We ran r2SCAN on the corundum-type Ti2O3(0001) surface (terminated by Ti over 3 O) and found that its tensile surface stress averaged over directions is -0.1 N/m. When Zn on Sr's site in SrZn2As2 [P-3m1] is calculated with r²SCAN with HSE06 band edges (remark: further charges may be stable), the emission width at 300 K (hole capture at charge -2) is 0.23 eV. When interstitial S in TbSF [P4/nmm] is calculated with r²SCAN with HSE06 band edges, the zero phonon line (electron capture at charge +1) is 1.44 eV, the relaxation energy (electron capture at charge +1) is 0.49 eV, the mean phonon energy (electron capture at charge +1) is 34 meV, the lower bound on the Huang Rhys factor (electron capture at charge +1) is 14.6, the classical barrier to nonradiative capture (electron capture at charge +1) is 0.46 eV and the emission peak if radiative (electron capture at charge +1) is 0.95 eV. When a Bi monovacancy in tetragonal DyBi2O4I [P4/mmm] is calculated with r²SCAN with HSE06 band edges (remark: further charges may be stable; 4f levels left out), the transition level above valence band (+1/-2) is 0.50 eV, the transition level below conduction band (+1/-2) is 1.67 eV, the transition level above valence band (-2/-3) is 0.52 eV and the transition level below conduction band (-2/-3) is 1.65 eV. We ran r²SCAN+rVV10 on a neutral La vacancy in La6Ge2PS3 [C2/m] (site 4i at 0.5 0 0.75, La-rich) and found that its formation energy is 4.87 eV. When Ti on Hf's site next to interstitial H in HfZrO4 [Pc] (an ordered alloy) is calculated with r2SCAN, the transition level above valence band (+2/+1) is -0.11 eV, the transition level above valence band (+1/0) is 2.96 eV, the transition level above valence band (0/-2) is 3.44 eV and the transition level above valence band (-2/-3) is 4.29 eV. We ran r2SCAN on a dilute Mo solute in ε-Fe2N [P-31m] (remark: it replaces Fe; with a chemical potential of -0.04 eV for the replaced atom) and found that its heat of solution from its element is -0.42 eV. When the orthorhombic Zr3RuO(021) surface [Cmcm] (terminated by half a plane of O over Zr) is calculated with r2SCAN, the outer atoms move out from slab middle (O) is -0.35 Å. We ran HSE06 on N on O's site in hexagonal La2O3 [P-3m1] (remark: the host may rearrange around N_O(+7); N_O(+7) may not be converged) and found that its metastable transition level above valence band (+7/+6) is 0.89 eV and its metastable transition level below conduction band (+7/+6) is 4.42 eV. We ran r²SCAN with HSE06 band edges on Sb at the Ge position in melilite-type Ba2MgGe2O7 and found that its zero phonon line (hole capture at charge 0) is 3.35 eV, its relaxation energy (hole capture at charge 0) is 1.60 eV, its mean phonon energy (hole capture at charge 0) is 52 meV, its lower bound on the Huang Rhys factor (hole capture at charge 0) is 31.0, its classical barrier to nonradiative capture (hole capture at charge 0) is 0.48 eV and its emission peak if radiative (hole capture at charge 0) is 1.75 eV. When C on O's site in Li2O [Pnma] (in the growth that favours it most) is calculated with r²SCAN with HSE06 band edges (remark: further charges may be stable), the formation energy with Fermi level at valence band top (charge -2) is 12.33 eV. We ran HSE06 on the tetragonal Bi2Cu2O2TeS(101) surface [P4mm] (terminated by Te over O, from the bulk band edges) and found that its ionization energy is 5.20 eV. We ran r²SCAN with HSE06 band edges on Sr at the Ag position in tetragonal AgGa3As2Se2 [P-4m2] (under the most favorable growth conditions for the defect) and found that its formation energy with Fermi level in mid gap is 1.40 eV. We ran r2SCAN on the monoclinic Ca2FePtO6(010) surface [P2_1/c] (terminated by 2 O over Ca) and found that its moment within spheres of topmost atoms (Fe) is 2.78 μB. We ran HSE06 on the monoclinic Cu2UO2(PO4)2(001) surface [C2/m] (terminated by half a plane of Cu over O, from the bulk band edges) and found that its ionization energy is 8.29 eV. We ran r²SCAN with HSE06 band edges on Zr at the Y position in 2H delafossite YCuO2 and found that its transition level above valence band (+1/-1) is 2.76 eV and its transition level below conduction band (+1/-1) is 1.18 eV. When an O monovacancy in monoclinic YOF [P2_1/c] (under the most favorable growth conditions for the defect) is calculated with r²SCAN with HSE06 band edges (remark: further charges may be stable), the formation energy with Fermi level in mid gap is -0.43 eV. We ran r2SCAN on the rhombohedral CuTi2S4(10-11) surface (terminated by Ti over Ti and 2 S) and found that its work function is 3.79 eV. When the orthorhombic ZrMnIr(011) surface [Imma] (terminated by Mn2Ir over Zr and, on the other side, terminated by Zr over Ir) is calculated with r2SCAN, the mean surface energy is 2.30 J/m² and the mean tensile surface stress averaged over directions is 1.3 N/m. We ran HSE06 on the complex formed by La at the Hf position and La at the Hf position in monoclinic HfO2 [P2_1/c] and found that its metastable transition level above valence band (-1/-2) is 0.96 eV and its metastable transition level below conduction band (-1/-2) is 4.73 eV. We ran HSE06 on the tetragonal AgCd2AlSe4(110) surface [I-42m] (terminated by AgAlSe2 over Se, from the bulk band edges) and found that its electron affinity is 4.43 eV. When N at the O position in pucherite (BiVO4) (on the 8d position, fractional coordinates 0.15, 0.31, 0.04) is calculated with r²SCAN with HSE06 band edges, the transition level above valence band (+3/+2) is 1.39 eV and the transition level below conduction band (+3/+2) is 2.34 eV. We ran r2SCAN on the CrSi2-type NbGe2(10-10) surface (terminated by half a plane of Ge over Ge) and found that its work function is 4.50 eV. When the hexagonal Sr2Mg17(10-11) surface [P6_3/mmc] (terminated by 2 Mg (out of 3 Mg) over Sr) is calculated with r2SCAN, the work function is 3.39 eV. We ran HSE06 on Li on Mg's site in Mg2TaN3 [C2/m] (site 2d at 0 0.5 0.5) and found that its transition level above valence band (0/-1) is 0.00 eV and its transition level below conduction band (0/-1) is 2.13 eV. We ran HSE06 on B at the O position in bixbyite Dy2O3 (remark: further charges may be stable) and found that its zero phonon line (hole capture at charge +2) is 3.61 eV, its relaxation energy (hole capture at charge +2) is 0.96 eV, its mean phonon energy (hole capture at charge +2) is 54 meV, its lower bound on the Huang Rhys factor (hole capture at charge +2) is 17.7, its classical barrier to nonradiative capture (hole capture at charge +2) is 1.82 eV and its emission peak if radiative (hole capture at charge +2) is 2.65 eV. When Bi and Li on each other's sites in LiBiF4 [I41/a] (charge: 0) is calculated with r2SCAN, the energy to exchange two nearby atoms is 1.86 eV. We ran r2SCAN on the (010) surface of Al2GeO4F2 [Pnma] (ending in F over AlO) and found that its filled surface states above valence top is 0.22 eV and its tensile surface stress averaged over directions is 0.0 N/m. We ran HSE06 on the monoclinic C8H8CoN4O2S2(010) surface [P2_1/c] (terminated by H over H and C, from the bulk band edges) and found that its ionization energy is 5.90 eV. When an O interstitial in corundum-type Mg4Ta2O9 (under the most favorable growth conditions for the defect) is calculated with r²SCAN with HSE06 band edges (remark: further charges may be stable), the formation energy with Fermi level at valence band top (charge +3) is 1.51 eV, the formation energy with Fermi level at valence band top (charge +2) is 1.33 eV, the formation energy with Fermi level at valence band top (charge +1) is 1.82 eV, the formation energy with Fermi level at valence band top (charge 0) is 2.89 eV and the formation energy with Fermi level at valence band top (charge -2) is 9.07 eV. We ran r2SCAN on the (10-10) surface of Ti2AlN [P63/mmc] (ending in Ti2Al over Ti2Al) and found that its work function is 3.88 eV. When a Ti monovacancy in cubic Mg6TiO8 [Fm-3m] (under the most favorable growth conditions for the defect) is calculated with r²SCAN with HSE06 band edges (remark: further charges may be stable), the formation energy with Fermi level at valence band top (charge -3) is 13.32 eV and the formation energy with Fermi level at valence band top (charge -4) is 17.21 eV.